Relaxed structures from a DFT study of Bi on Si's site at the 90° Shockley partial in Si (Fd-3m)

They can include metastable forms and reference structures, such as a clean host or a free molecule. Learned potentials proposed many of the starting structures, and made any amorphous part.

The defect in the dipole's cell (BiSi575, charge +1), relaxed in r2SCAN:
576
Lattice="18.8433 -18.9121 -0.0004 21.0148 18.9121 -0.0003 0 0 15.3992" pbc="T T T"
Si 23.08 -12.994 0.045
Si 18.671 -12.201 0.041
Si 25.254 -12.163 0.035
Si 11.93 -9.843 0.035
Si 14.169 -9.045 0.001
Si 9.706 -5.785 0.049
Si 30.718 5.809 0.047
Si 26.255 9.064 0.002
Si 21.786 9.854 -0.001
Si 28.494 9.863 0.035
Si 15.172 12.169 0.037
Si 21.755 12.213 0.043
Si 17.346 13.002 0.046
Si 21.006 -16.151 0.107
Si 16.557 -15.345 0.097
Si 16.455 -12.986 0.051
Si 7.475 -6.651 0.055
Si 9.695 -3.37 0.07
Si 31.774 -2.872 0.134
Si 5.068 -2.747 0.113
Si 35.36 2.764 0.111
Si 8.646 2.893 0.128
Si 30.728 3.395 0.064
Si 4.339 3.567 0.104
Si 32.951 6.671 0.054
Si 23.97 13.002 0.052
Si 17.263 15.355 0.094
Si 23.872 15.36 0.098
Si 19.434 16.166 0.104
Si 37.95 -0.39 0.199
Si 2.481 0.404 0.2
Si 4.738 -0.392 0.265
Si 35.693 0.409 0.264
Si 31.335 -0.592 0.532
Si 9.09 0.616 0.534
Si 29.06 -0.543 1.392
Si 11.36 0.625 1.422
Si 28.507 -2.794 1.535
Si 15.745 -0.397 1.686
Si 22.414 -0.382 1.746
Si 18.006 0.396 1.747
Si 24.676 0.413 1.681
Si 30.765 -6.839 1.819
Si 26.367 -5.935 1.827
Si 26.359 -3.593 1.772
Si 13.148 -3.473 1.823
Si 19.897 -3.54 1.822
Si 15.448 -2.741 1.815
Si 22.132 -2.731 1.808
Si 18.287 2.745 1.81
Si 24.973 2.759 1.813
Si 11.777 2.906 1.781
Si 27.273 3.493 1.818
Si 13.992 3.589 1.798
Si 20.522 3.553 1.821
Si 14.057 5.926 1.838
Si 11.916 9.761 1.845
Si 15.294 -9.835 1.931
Si 21.942 -9.846 1.915
Si 28.519 -9.811 1.857
Si 17.526 -9.053 1.917
Si 24.138 -9.043 1.902
Si 17.559 -6.69 1.873
Si 24.157 -6.698 1.859
Si 13.085 -5.853 1.879
Si 19.792 -5.899 1.863
Si 20.631 5.911 1.864
Si 27.338 5.873 1.878
Si 16.26 6.7 1.862
Si 22.863 6.704 1.873
Si 9.685 6.785 1.856
Si 16.285 9.043 1.905
Si 22.898 9.067 1.918
Si 18.479 9.854 1.917
Si 25.129 9.852 1.931
Si 17.694 -16.14 2.03
Si 19.891 -15.349 2.023
Si 13.093 -13.009 1.985
Si 19.784 -12.993 1.973
Si 15.32 -12.205 1.97
Si 21.981 -12.201 1.963
Si 10.814 -9.021 1.961
Si 10.827 -6.617 1.962
Si 32.924 -5.983 1.976
Si 6.318 -5.884 1.986
Si 32.896 -3.645 2.022
Si 6.245 -3.512 2.025
Si 35.021 -2.751 2.027
Si 8.466 -2.649 2.031
Si 31.96 2.676 2.026
Si 5.436 2.766 2.039
Si 34.184 3.532 2.022
Si 7.566 3.654 2.041
Si 7.504 5.985 1.966
Si 29.597 6.636 1.961
Si 29.61 9.04 1.961
Si 18.445 12.208 1.964
Si 25.107 12.222 1.971
Si 20.642 13.005 1.974
Si 20.538 15.36 2.025
Si 22.734 16.154 2.031
Si 1.411 -0.399 2.118
Si 39.017 0.412 2.119
Si 34.628 -0.406 2.212
Si 5.805 0.42 2.214
Si 8.085 -0.312 2.394
Si 32.348 0.341 2.386
Si 12.374 -0.306 3.416
Si 28.042 0.324 3.419
Si 25.749 -0.385 3.585
Si 14.669 0.403 3.586
Bi 29.632 -3.773 3.687
Si 16.55 -3.539 3.746
Si 23.197 -3.529 3.738
Si 18.811 -2.749 3.742
Si 25.419 -2.726 3.715
Si 12.024 -2.647 3.739
Si 19.082 -0.398 3.678
Si 21.338 0.412 3.677
Si 15 2.745 3.715
Si 28.401 2.667 3.736
Si 21.609 2.763 3.742
Si 17.221 3.538 3.739
Si 23.87 3.554 3.745
Si 10.773 3.751 3.733
Si 18.637 -9.841 3.847
Si 25.204 -9.85 3.834
Si 27.401 -9.095 3.788
Si 20.852 -9.048 3.836
Si 27.375 -6.78 3.769
Si 14.198 -6.665 3.808
Si 20.883 -6.69 3.792
Si 29.642 -6.341 3.776
Si 16.452 -5.901 3.793
Si 23.098 -5.886 3.781
Si 17.326 5.895 3.782
Si 23.971 5.916 3.793
Si 10.78 6.056 3.77
Si 13.001 6.726 3.769
Si 19.539 6.7 3.793
Si 26.224 6.683 3.807
Si 13.008 9.045 3.79
Si 19.572 9.059 3.837
Si 15.202 9.826 3.836
Si 21.786 9.853 3.848
Si 16.556 -15.345 3.947
Si 16.456 -12.985 3.901
Si 23.074 -13.002 3.895
Si 18.671 -12.2 3.892
Si 25.246 -12.178 3.886
Si 11.93 -9.843 3.885
Si 14.169 -9.045 3.851
Si 7.475 -6.652 3.905
Si 9.706 -5.785 3.899
Si 9.695 -3.37 3.919
Si 30.732 3.389 3.919
Si 30.719 5.805 3.899
Si 32.951 6.67 3.904
Si 26.255 9.063 3.851
Si 28.494 9.862 3.885
Si 15.181 12.16 3.888
Si 21.755 12.213 3.893
Si 17.35 13.002 3.897
Si 23.97 13.001 3.902
Si 23.872 15.36 3.948
Si 21.003 -16.154 3.957
Si 31.994 -2.777 4.006
Si 5.068 -2.747 3.963
Si 2.48 0.402 4.05
Si 35.358 2.764 3.962
Si 8.646 2.893 3.978
Si 4.336 3.561 3.954
Si 17.249 15.354 3.957
Si 19.425 16.164 3.959
Si 4.738 -0.393 4.115
Si 37.948 -0.391 4.05
Si 35.691 0.408 4.117
Si 31.357 -0.556 4.398
Si 9.09 0.616 4.384
Si 29.071 -0.568 5.29
Si 11.36 0.625 5.271
Si 15.744 -0.397 5.535
Si 24.674 0.413 5.536
Si 22.413 -0.382 5.596
Si 18.006 0.396 5.596
Si 11.777 2.906 5.632
Si 13.992 3.589 5.649
Si 28.517 -9.812 5.716
Si 17.559 -6.69 5.723
Si 24.161 -6.694 5.712
Si 13.085 -5.852 5.729
Si 19.792 -5.899 5.713
Si 26.371 -5.929 5.698
Si 26.392 -3.585 5.663
Si 13.148 -3.473 5.672
Si 19.897 -3.54 5.67
Si 15.448 -2.741 5.664
Si 22.132 -2.731 5.66
Si 18.287 2.745 5.66
Si 24.973 2.758 5.664
Si 27.274 3.492 5.671
Si 20.522 3.553 5.671
Si 14.057 5.926 5.691
Si 20.631 5.912 5.713
Si 27.338 5.872 5.727
Si 16.26 6.7 5.713
Si 22.863 6.704 5.723
Si 9.684 6.785 5.709
Si 11.914 9.76 5.729
Si 13.094 -13.007 5.835
Si 19.784 -12.993 5.823
Si 15.321 -12.203 5.821
Si 21.982 -12.2 5.814
Si 15.295 -9.834 5.78
Si 21.943 -9.845 5.766
Si 17.527 -9.052 5.767
Si 10.815 -9.021 5.811
Si 24.14 -9.041 5.756
Si 30.765 -6.841 5.752
Si 10.827 -6.617 5.812
Si 32.93 -5.991 5.816
Si 6.318 -5.884 5.835
Si 28.56 -2.79 5.818
Si 7.504 5.984 5.818
Si 29.596 6.636 5.812
Si 16.285 9.044 5.757
Si 29.61 9.04 5.811
Si 22.898 9.067 5.768
Si 18.48 9.854 5.767
Si 25.129 9.852 5.78
Si 18.445 12.208 5.817
Si 25.106 12.222 5.821
Si 20.642 13.005 5.825
Si 17.694 -16.14 5.881
Si 19.891 -15.348 5.873
Si 32.902 -3.659 5.938
Si 6.245 -3.512 5.874
Si 35.021 -2.753 5.908
Si 8.466 -2.649 5.881
Si 31.963 2.682 5.888
Si 5.435 2.765 5.89
Si 34.186 3.535 5.876
Si 7.565 3.654 5.891
Si 20.539 15.36 5.876
Si 22.734 16.154 5.881
Si 1.411 -0.399 5.969
Si 39.017 0.413 5.969
Si 34.631 -0.405 6.07
Si 5.804 0.42 6.064
Si 8.085 -0.312 6.244
Si 32.358 0.353 6.265
Si 12.374 -0.306 7.266
Si 28.042 0.348 7.283
Si 25.75 -0.388 7.436
Si 14.668 0.403 7.436
Si 19.082 -0.398 7.527
Si 21.337 0.413 7.527
Si 27.42 -9.06 7.641
Si 20.881 -6.69 7.643
Si 27.419 -6.739 7.626
Si 29.635 -6.061 7.627
Si 16.452 -5.901 7.642
Si 23.095 -5.886 7.633
Si 29.668 -3.754 7.632
Si 16.55 -3.539 7.595
Si 23.182 -3.529 7.595
Si 18.81 -2.749 7.591
Si 25.397 -2.731 7.579
Si 12.024 -2.647 7.588
Si 15 2.745 7.565
Si 28.398 2.684 7.596
Si 21.609 2.763 7.591
Si 17.221 3.539 7.589
Si 23.869 3.554 7.595
Si 10.773 3.75 7.583
Si 17.326 5.895 7.633
Si 23.971 5.917 7.642
Si 10.78 6.054 7.623
Si 13.003 6.718 7.626
Si 19.539 6.701 7.643
Si 23.08 -12.993 7.745
Si 18.671 -12.2 7.742
Si 25.254 -12.163 7.736
Si 11.93 -9.843 7.735
Si 18.637 -9.841 7.697
Si 25.222 -9.83 7.685
Si 14.17 -9.045 7.701
Si 20.851 -9.048 7.686
Si 14.198 -6.665 7.658
Si 9.706 -5.785 7.749
Si 26.224 6.684 7.656
Si 13.013 9.034 7.656
Si 19.572 9.059 7.687
Si 26.255 9.064 7.7
Si 15.203 9.829 7.688
Si 21.786 9.854 7.698
Si 28.494 9.863 7.734
Si 15.175 12.165 7.743
Si 21.755 12.213 7.744
Si 17.348 13.002 7.749
Si 21.006 -16.151 7.807
Si 16.558 -15.344 7.798
Si 16.456 -12.985 7.752
Si 7.475 -6.651 7.754
Si 9.695 -3.37 7.769
Si 31.787 -2.872 7.845
Si 5.068 -2.747 7.812
Si 35.361 2.764 7.814
Si 8.646 2.893 7.829
Si 30.73 3.397 7.775
Si 4.339 3.567 7.804
Si 30.719 5.81 7.751
Si 32.951 6.672 7.755
Si 23.97 13.002 7.751
Si 17.265 15.355 7.82
Si 23.872 15.361 7.798
Si 19.436 16.166 7.814
Si 37.951 -0.39 7.903
Si 2.481 0.404 7.9
Si 4.738 -0.392 7.965
Si 35.695 0.409 7.971
Si 31.337 -0.594 8.239
Si 9.09 0.616 8.234
Si 29.065 -0.607 9.122
Si 11.36 0.624 9.122
Si 15.744 -0.398 9.385
Si 22.411 -0.382 9.446
Si 18.005 0.396 9.446
Si 24.673 0.413 9.386
Si 26.365 -5.923 9.542
Si 26.428 -3.585 9.498
Si 13.146 -3.473 9.521
Si 19.891 -3.54 9.522
Si 28.642 -2.888 9.499
Si 15.446 -2.742 9.513
Si 22.123 -2.73 9.514
Si 18.287 2.745 9.509
Si 24.972 2.759 9.514
Si 11.777 2.905 9.482
Si 27.269 3.501 9.525
Si 13.993 3.586 9.501
Si 20.521 3.553 9.52
Si 14.059 5.922 9.545
Si 15.294 -9.835 9.63
Si 21.945 -9.844 9.616
Si 28.521 -9.804 9.563
Si 17.525 -9.053 9.617
Si 24.141 -9.039 9.604
Si 30.743 -6.793 9.561
Si 17.557 -6.691 9.573
Si 24.161 -6.695 9.562
Si 13.085 -5.852 9.578
Si 19.789 -5.899 9.563
Si 20.631 5.912 9.562
Si 27.336 5.879 9.58
Si 16.261 6.7 9.563
Si 22.863 6.705 9.572
Si 9.686 6.792 9.558
Si 16.285 9.045 9.609
Si 22.898 9.068 9.617
Si 11.904 9.801 9.563
Si 18.48 9.854 9.618
Si 25.129 9.854 9.629
Si 17.696 -16.139 9.731
Si 19.893 -15.347 9.723
Si 13.092 -13.01 9.685
Si 19.786 -12.992 9.673
Si 15.319 -12.205 9.671
Si 21.983 -12.198 9.663
Si 10.814 -9.02 9.661
Si 10.827 -6.616 9.662
Si 32.919 -5.98 9.669
Si 6.319 -5.883 9.684
Si 6.246 -3.512 9.724
Si 34.996 -2.753 9.744
Si 8.467 -2.648 9.73
Si 31.961 2.669 9.733
Si 5.437 2.768 9.739
Si 34.183 3.53 9.725
Si 7.567 3.658 9.741
Si 7.506 5.989 9.667
Si 29.595 6.64 9.663
Si 29.609 9.043 9.661
Si 18.445 12.208 9.668
Si 25.107 12.223 9.67
Si 20.642 13.005 9.675
Si 20.544 15.361 9.73
Si 22.738 16.155 9.733
Si 32.868 -3.648 9.752
Si 1.413 -0.398 9.82
Si 39.02 0.414 9.821
Si 34.624 -0.406 9.916
Si 5.805 0.422 9.914
Si 8.085 -0.312 10.094
Si 32.345 0.332 10.098
Si 12.375 -0.307 11.116
Si 28.044 0.329 11.112
Si 25.752 -0.391 11.283
Si 14.67 0.4 11.286
Si 29.658 -3.748 11.423
Si 16.544 -3.539 11.445
Si 23.195 -3.528 11.436
Si 18.801 -2.748 11.44
Si 25.417 -2.735 11.411
Si 12.024 -2.647 11.439
Si 19.079 -0.398 11.377
Si 21.334 0.414 11.376
Si 15.002 2.74 11.415
Si 28.397 2.67 11.436
Si 21.607 2.764 11.441
Si 17.222 3.538 11.439
Si 23.867 3.556 11.443
Si 10.774 3.753 11.432
Si 18.637 -9.841 11.547
Si 25.224 -9.827 11.533
Si 27.421 -9.053 11.488
Si 20.851 -9.048 11.535
Si 14.196 -6.666 11.508
Si 20.88 -6.69 11.492
Si 27.425 -6.732 11.467
Si 29.643 -6.054 11.47
Si 16.45 -5.901 11.492
Si 23.094 -5.885 11.48
Si 17.327 5.895 11.482
Si 23.969 5.919 11.492
Si 10.781 6.058 11.47
Si 13 6.733 11.469
Si 19.54 6.7 11.493
Si 26.221 6.691 11.506
Si 13.005 9.055 11.489
Si 19.574 9.058 11.537
Si 15.2 9.834 11.536
Si 21.787 9.853 11.548
Si 16.557 -15.345 11.647
Si 16.456 -12.986 11.601
Si 23.082 -12.992 11.594
Si 18.671 -12.2 11.591
Si 25.255 -12.16 11.585
Si 11.929 -9.843 11.585
Si 14.169 -9.045 11.551
Si 7.475 -6.65 11.604
Si 9.706 -5.784 11.599
Si 9.696 -3.369 11.619
Si 30.728 3.391 11.618
Si 30.718 5.806 11.598
Si 32.95 6.67 11.604
Si 26.253 9.069 11.55
Si 28.494 9.865 11.585
Si 15.171 12.169 11.589
Si 21.756 12.213 11.593
Si 17.344 13.004 11.598
Si 23.971 13.001 11.602
Si 23.877 15.361 11.648
Si 21.007 -16.15 11.656
Si 31.78 -2.88 11.685
Si 5.071 -2.746 11.662
Si 2.483 0.405 11.75
Si 35.36 2.763 11.662
Si 8.647 2.895 11.678
Si 4.34 3.568 11.654
Si 17.247 15.356 11.658
Si 19.424 16.165 11.659
Si 4.739 -0.391 11.815
Si 37.948 -0.39 11.751
Si 35.691 0.408 11.817
Si 31.336 -0.601 12.084
Si 9.09 0.617 12.084
Si 29.064 -0.605 12.962
Si 11.36 0.625 12.971
Si 15.745 -0.398 13.236
Si 24.671 0.415 13.228
Si 26.427 -3.586 13.341
Si 28.64 -2.89 13.294
Si 22.117 -2.73 13.348
Si 22.409 -0.382 13.293
Si 18.006 0.396 13.297
Si 11.777 2.905 13.33
Si 13.994 3.586 13.345
Si 28.521 -9.804 13.409
Si 30.742 -6.793 13.406
Si 17.556 -6.691 13.422
Si 24.159 -6.695 13.408
Si 13.085 -5.853 13.429
Si 19.788 -5.899 13.411
Si 26.364 -5.924 13.382
Si 13.147 -3.473 13.372
Si 19.887 -3.54 13.366
Si 15.447 -2.742 13.366
Si 18.287 2.744 13.36
Si 24.971 2.761 13.361
Si 27.267 3.506 13.361
Si 20.522 3.553 13.371
Si 14.059 5.922 13.383
Si 20.632 5.912 13.413
Si 27.335 5.882 13.423
Si 16.261 6.701 13.411
Si 22.863 6.705 13.423
Si 9.686 6.792 13.406
Si 11.904 9.801 13.41
Si 13.092 -13.01 13.534
Si 19.785 -12.992 13.522
Si 15.319 -12.206 13.52
Si 21.983 -12.199 13.513
Si 15.293 -9.835 13.48
Si 21.944 -9.845 13.465
Si 17.525 -9.054 13.466
Si 10.815 -9.02 13.511
Si 24.14 -9.039 13.453
Si 10.827 -6.616 13.512
Si 32.917 -5.979 13.52
Si 6.319 -5.883 13.535
Si 7.506 5.989 13.516
Si 29.595 6.639 13.51
Si 16.285 9.046 13.455
Si 29.61 9.042 13.51
Si 22.899 9.068 13.468
Si 18.48 9.854 13.466
Si 25.129 9.853 13.481
Si 18.444 12.208 13.514
Si 25.107 12.223 13.521
Si 20.641 13.005 13.524
Si 17.695 -16.139 13.58
Si 19.893 -15.347 13.573
Si 32.862 -3.646 13.597
Si 6.246 -3.512 13.575
Si 34.991 -2.753 13.591
Si 8.467 -2.648 13.581
Si 31.96 2.67 13.578
Si 5.437 2.768 13.589
Si 34.182 3.531 13.573
Si 7.566 3.658 13.59
Si 20.543 15.361 13.571
Si 22.738 16.155 13.579
Si 1.412 -0.398 13.668
Si 39.019 0.414 13.667
Si 34.623 -0.407 13.765
Si 5.805 0.422 13.764
Si 8.085 -0.311 13.943
Si 32.343 0.333 13.939
Si 28.034 0.357 14.934
Si 12.374 -0.306 14.966
Si 25.747 -0.385 15.128
Si 14.668 0.403 15.136
Si 29.665 -3.756 15.212
Si 25.383 -2.73 15.235
Si 19.082 -0.398 15.228
Si 21.337 0.412 15.227
Si 27.42 -9.06 15.335
Si 20.879 -6.691 15.341
Si 27.418 -6.74 15.307
Si 29.634 -6.063 15.315
Si 16.452 -5.901 15.343
Si 23.093 -5.887 15.327
Si 16.55 -3.539 15.296
Si 23.172 -3.529 15.274
Si 18.81 -2.749 15.292
Si 12.024 -2.647 15.289
Si 15 2.745 15.264
Si 28.394 2.689 15.274
Si 21.609 2.763 15.292
Si 17.221 3.538 15.288
Si 23.869 3.554 15.294
Si 10.774 3.751 15.281
Si 17.326 5.895 15.331
Si 23.971 5.917 15.343
Si 10.781 6.055 15.317
Si 13.004 6.718 15.311
Si 19.539 6.7 15.343
Si 13.014 9.033 15.322
Si 18.636 -9.841 15.396
Si 25.222 -9.83 15.382
Si 20.85 -9.049 15.384
Si 14.197 -6.665 15.358
Si 26.224 6.684 15.357
Si 19.573 9.059 15.386
Si 15.202 9.832 15.385
